First-principles data

At the r2SCAN+rVV10 level, K₂CdGeSe₄ (I4̄) shows a volume of 29.8 Å³/atom.
At the r²SCAN level, VRh₆Ir (P4/mmm) shows a mean Bader atomic volume of vanadium of 9.2 Å3, a mean Bader atomic volume of rhodium of 14.1 Å3 and a mean Bader atomic volume of iridium of 15.3 Å3.
At the r2SCAN+rVV10 level, Cs2Rb3AuP2 (P63/mmc) shows an energy above hull (E_hull) of 1 meV per atom, a cohesive energy per atom of 2.34 eV atom⁻¹, a D_calc of 4.37 g/cm³ and an energy of formation including the spin-orbit interaction of -0.473 eV atom⁻¹.
At the r2SCAN+U level, Ni2Fe3Sn(PO4)6 (R3) shows an electronic density of states at the Fermi level N(E_F) of 0.27 per eV per atom.
According to r²SCAN, BaRh₂Si₂ (I4/mmm) has a mean Bader atomic volume of barium of 26.1 Å3, a mean Bader atomic volume of rhodium of 20.6 Å3 and a mean Bader atomic volume of silicon of 17.9 Å3.
According to r2SCAN+U shifted to the HSE06 gap, CrVO₃ (P1) has an index of refraction at 589 nm for light polarized 38° from the c-axis of 2.42, a refractive index at 589 nm in a direction 44° from the b axis of 2.48 and a refractive index at 589 nm for light polarized at 6° to a of 2.52.
According to r²SCAN, Fe₄Ni₅ (I4/mmm) has an ε_2^inter(0.5 eV) of 30, an ε_2^inter(0.75 eV) of 21, an ε_2^inter(1 eV) of 21, an ε_2^inter(1.25 eV) of 28, an ε_2^inter(1.5 eV) of 25 and an ε_2^inter(2 eV) of 26.
According to r2SCAN+U shifted to the HSE06 gap, Li₄MnNbW₂O₁₂ (P1) has a static refractive index n(0) of 2.21, an optical permittivity ε_opt of 4.89, a real part of the complex refractive index at 589 nm of 2.32, a static electronic birefringence of 0.082, a birefringence Δn at 589 nm of 0.126 and a direct absorption onset at α = 1 μm⁻¹ of 2.82 eV.